Calculated properties

K₂MoF₆ (P3̄m1, no. 164)
functional: r²SCAN
remark: doubtful: the cells may be in different spin or electronic states, so their differences needn't come from the stated change
formation energy from the elements: -2.95 eV atom⁻¹

NaCuIn₂Se₄ (Aem2, no. 39)
functional: SevenNet-0+D3(BJ) (machine-learned potential)
formation energy from the elements: -0.53 eV atom⁻¹

LuPd₂Sb (Fm3̄m, no. 225)
functional: MACE-MPA-0 (machine-learned potential)
formation energy from the elements: -0.87 eV atom⁻¹

TiRu₆Al (Pmm2, no. 25)
functional: HSE06
remark: doubtful: it includes the strain energy of another functional's geometry
formation energy from the elements: -0.24 eV atom⁻¹

CaZnCdSeO6 (R3)
functional: PBEsol
formation energy from the elements: -1.43 eV atom⁻¹

NaPbSeF (P4/nmm, no. 129)
functional: PET-MAD-S 1.6 (machine-learned potential)
formation energy from the elements: -1.53 eV atom⁻¹

NbPt3S3Se5 (P3m1)
functional: optB86b-vdW
remark: doubtful: it includes the strain energy of another functional's geometry
formation energy from the elements: -0.50 eV atom⁻¹

NbTa₃B₄ (Pmm2, no. 25)
functional: PBEsol
formation energy from the elements: -0.86 eV atom⁻¹

Sc₆Ru₃Rh₂ (Immm, no. 71)
functional: HSE06
formation energy from the elements: -0.83 eV atom⁻¹

Cs₃SnSb₃ (Cm, no. 8)
functional: LDA
remark: doubtful: it includes the strain energy of another functional's geometry
formation energy from the elements: -0.41 eV atom⁻¹

SrY2S3 (P-3m1), started as P-3m1 (form 1)
functional: rSCAN
remark: doubtful: it includes the strain energy of another functional's geometry
formation energy from the elements: -2.32 eV atom⁻¹

Zr₂Ti₂Cr₃N₇ (R3m, no. 160)
functional: r²SCAN
formation energy from the elements: -1.40 eV atom⁻¹